Calculated properties

With DD-PBE0 on HSE06 geometries, we obtain for a defect pair of a vacant nitrogen site and oxygen replacing nitrogen in β-Si3N4 (charge -1, spin 1/2, on the N site with 3 Si at a mean 1.73 Å and the N site with 3 Si at a mean 1.74 Å, about Cs symmetry, nucleus: N with 3 Si at 1.68 to 1.73 Å, 3.23 Å from the atom with the most spin, mean of 2 alike) an isotropic part of the nitrogen-14 hyperfine tensor of 1.78 MHz, an axial part b of the ¹⁴N hyperfine interaction (A∥ = a_iso + 2b) of 0.23 MHz, a ¹⁴N nuclear quadrupole coupling constant of -1.81 MHz and a Voronoi spin population of the atom of 0.004 electrons.